Simulation summary

1. Cu3Au-type PtNi₃, Re dopant on a Pt site (RePt), substituted fraction x = 1/8: r²SCAN ΔE_sub 1.27 eV
2. monoclinic SrAg₆Zn₆ in #12, Au dopant on a Zn site (AuZn) (site 1 of 2), substituted fraction x = 1/12: MACE-MPA-0 (machine-learned potential) ΔE_sub -0.45 eV
3. triclinic Pb₅SnSSe₅ in #1, Sb dopant on a Pb site (SbPb) (site 4 of 5), substituted fraction x = 1/15: PBEsol (remark: doubtful) ΔE_sub 0.89 eV
4. CaNi2Ga in C2/m, Na substituting for Ca (20-fold site), 1 in 9: HSE06 (remark: doubtful: it includes the strain energy of another functional's geometry) ΔE_sub 0.91 eV
5. Ga3Al4P7 in Imm2, Sn substituting for Al (site 1 of 2), 1 in 8: MACE-MPA-0+D3(BJ) (machine-learned potential) ΔE_sub 1.37 eV
6. hexagonal La₂Zn₆Ge₃ in #189, In dopant on a Zn site (InZn) (7-fold site), substituted fraction x = 1/18: r2SCAN+SOC (remark: doubtful: it includes the strain energy of another functional's geometry) ΔE_sub 0.57 eV
7. stannite Cu₂HgGeS₄ in #121, Zn dopant on a Cu site (ZnCu), substituted fraction x = 1/8: SevenNet-0 (machine-learned potential) ΔE_sub -0.62 eV
8. tetragonal gallium(III) sulfide in #109, Al dopant on a Ga site (AlGa), substituted fraction x = 1/16: PBEsol+D3 (remark: doubtful: it includes the strain energy of another functional's geometry) ΔE_sub -0.89 eV
9. rhombohedral MgLa₂NbO₆ in #148, Cl dopant on an O site (ClO), substituted fraction x = 1/18: r²SCAN (remark: doubtful) ΔE_sub 3.81 eV
10. TaCo2Cu in Fm-3m, Nb substituting for Ta, 1 in 8: r²SCAN (remark: doubtful: it includes the strain energy of another functional's geometry) ΔE_sub 0.20 eV
11. hexagonal Ba₅Ga₅Si in #187, Sn dopant on a Si site (SnSi), substituted fraction x = 1/4: PBEsol ΔE_sub -1.08 eV
12. trigonal Sn₃GeS₃Se₅ in #156, Cr dopant on a Sn site (CrSn) (site 2 of 3), substituted fraction x = 1/12: r2SCAN+rVV10 ΔE_sub -0.30 eV
13. hexagonal Y₂PTe in #194, Sc dopant on an Y site (ScY), substituted fraction x = 1/16: r²SCAN (remark: doubtful: it includes the strain energy of another functional's geometry) ΔE_sub 0.58 eV
14. tetragonal Zr₂TaRh in #123, Sn dopant on a Ta site (SnTa), substituted fraction x = 1/8: r2SCAN+SOC ΔE_sub -0.96 eV
15. rhombohedral Hf₈CN₄ in #166, O dopant on a N site (ON) (site 2 of 2), substituted fraction x = 1/8: r2SCAN+D3(BJ)-ATM (remark: doubtful: it includes the strain energy of another functional's geometry) ΔE_sub -0.90 eV
16. rhombohedral CoNi₂Al₄ in #166, Cu dopant on a Ni site (CuNi), substituted fraction x = 1/8: HSE06 ΔE_sub 1.18 eV
17. tetragonal Ti₂MoSb in #123, Ta dopant on a Ti site (TaTi), substituted fraction x = 1/16: SevenNet-l3i5 (machine-learned potential) ΔE_sub 0.63 eV
18. trigonal rubidium hexafluorohafnate in #164, Na dopant on a Rb site (NaRb), substituted fraction x = 1/6: LDA (remark: doubtful: it includes the strain energy of another functional's geometry) ΔE_sub 0.88 eV
19. monoclinic InGa₂AlP₄ in #6, Hg dopant on an In site (HgIn), substituted fraction x = 1/4: LDA (remark: doubtful: it includes the strain energy of another functional's geometry) ΔE_sub 1.32 eV
20. chalcopyrite magnesium silicon phosphide in #122, Re dopant on a Mg site (ReMg), substituted fraction x = 1/16: r²SCAN ΔE_sub 3.66 eV
21. rhombohedral YAgAl₄Ge₂ in #166, Pb dopant on an Ag site (PbAg), substituted fraction x = 1/4: PBEsol ΔE_sub 2.46 eV
22. trigonal MoSTe in #156, I dopant on a S site (IS) (site 1 of 3), substituted fraction x = 1/12: optB88-vdW (remark: doubtful: it includes the strain energy of another functional's geometry) ΔE_sub 1.60 eV
23. BaZnP2O7 in P-1, Hg substituting for Zn, 1 in 4: HSE06 ΔE_sub 2.97 eV
24. rhombohedral niobium gallium carbide in #166, Cd dopant on a Ga site (CdGa), substituted fraction x = 1/7: r2SCAN+SOC ΔE_sub 0.60 eV